Task: estimate the SCAN result for Hf1 Si1 Ta1 (space group Pnma, #62) (remark: doubtful: it includes the strain energy of another functional's geometry).
Answer: formation energy per atom -0.69 eV/atom